Simulation summary

formula & symmetry & theory & E$_{f}$ [eV/atom] \\
\hline
tetragonal NiCoBa$_{2}$O$_{5}$ & P4/mmm, tetragonal & WC & -1.94 \\